Calculated properties

With rev-vdW-DF2, we obtain for TiI4 adsorbed on the clean TiN(100) surface (molecular adsorption, coverage 0.86 nm⁻²) (remark: the program warned about an electronic state) a closest bonding distance of adsorbate Ti to surface N of 1.97 angstrom.